Calculated properties

At the transition-state theory on optB88-vdW//r2SCAN+rVV10 level, tricarbonyl(cycloheptatriene)molybdenum adsorbed on bare TiN(100) surface (supercell area 1.16 nm², p_gas = 10 Pa) (remark: not checked against measurements; the adsorbed molecule has a nearly broken bond) shows a base-10 logarithm of the equilibrium fractional coverage of the intact adsorbate at 250 °C, without reactions of 0.0. According to transition-state theory on optB88-vdW//r2SCAN+rVV10, RuO4 adsorbed on a full inhibitor layer of acetic acid (bound by AcOH + NH2* → C2H3O2* + NH3; 4.3 per nm²) on amorphous Si3N4 with 4.3 NH2 and 4.3 NH per nm² (1.16 nm² cell, gas at 10 Pa) (remark: not checked against measurements; one patch of a glass that a learned potential made; the slab has a lower form; with estimated vibrations) has a base-10 logarithm of the equilibrium fractional coverage of the intact adsorbate at 250 °C, without reactions of -5.3. At the transition-state theory on ωB97M-V//r2SCAN+rVV10 level, Si(NCO)4 adsorbed on amorphous SiO2 with 4.1 OH per nm² (1.45 nm² cell, gas at 10 Pa) (remark: not checked against measurements; one patch of a glass that a learned potential made; the reference surface relaxed to a lower form; the slab has a lower form) shows a base-10 logarithm of the equilibrium fractional coverage of the intact adsorbate at 250 °C, without reactions of -5.2. At the transition-state theory on r2SCAN+rVV10 level, Mo(C6H6)2 adsorbed on a full inhibitor layer of aniline (bound by aniline + OH* → C6H6N* + H2O; 4.5 per nm²) on a-Al2O3 with an OH site density of 7.2 sites/nm² (supercell area 1.11 nm², p_gas = 10 Pa) (remark: not checked against measurements; a structure isn't fully relaxed; one patch of a glass that a learned potential made; the slab has a lower form; with estimated vibrations) shows a base-10 logarithm of the equilibrium fractional coverage of the intact adsorbate at 250 °C, without reactions of -7.7. At the transition-state theory on optB88-vdW//r2SCAN+rVV10 level, tricarbonyl(cycloheptatriene)molybdenum adsorbed on a full inhibitor layer of (dimethylamino)trimethylsilane (bound by SiMe3(NMe2) → SiC5H14N* + ½ H2; 2.0 per nm²), less one molecule per cell, on bare (110) face of molybdenum (supercell area 1.54 nm², p_gas = 10 Pa) (remark: not checked against measurements; the adsorbed molecule has taken so much charge that it has all but reacted; with estimated vibrations) shows a base-10 logarithm of the equilibrium fractional coverage of the intact adsorbate at 250 °C, without reactions of 0.0. At the transition-state theory on optB88-vdW//r2SCAN+rVV10 level, tetraisopropoxohafnium adsorbed on a full inhibitor layer of butanethiol (bound by BuSH → C4H9* + S* + ½ H2; 2.7 per nm²) on bare W(110) (1.48 nm² cell, gas at 10 Pa) (remark: not checked against measurements; its electronic state is in doubt; with estimated vibrations) shows a base-10 logarithm of the equilibrium fractional coverage of the intact adsorbate at 250 °C, without reactions of -4.1. At the transition-state theory on optB88-vdW//r2SCAN+rVV10 level, tetrakis(dimethylamido)hafnium adsorbed on a full inhibitor layer of thiophene (bound by thiophene → C4H4S*; 2.5 per nm²) on bare (0001) face of ruthenium (supercell area 1.57 nm², p_gas = 10 Pa) (remark: not checked against measurements; with estimated vibrations) shows a base-10 logarithm of the equilibrium fractional coverage of the intact adsorbate at 250 °C, without reactions of -8.2. According to transition-state theory on optB88-vdW//r2SCAN+rVV10, SnCl4 adsorbed on amorphous HfO2 with 6.7 OH per nm² (1.19 nm² cell, gas at 10 Pa) (remark: not checked against measurements; one patch of a glass that a learned potential made) has a base-10 logarithm of the equilibrium fractional coverage of the intact adsorbate at 250 °C, without reactions of 0.0. At the transition-state theory on optB88-vdW//r2SCAN+rVV10 level, HfCl4 adsorbed on a full inhibitor layer of ethanol (bound by EtOH → C2H5O* + ½ H2; 4.7 per nm²) on bare (111) face of copper (supercell area 1.48 nm², p_gas = 10 Pa) (remark: not checked against measurements; with estimated vibrations) shows a base-10 logarithm of the equilibrium fractional coverage of the intact adsorbate at 250 °C, without reactions of -8.8.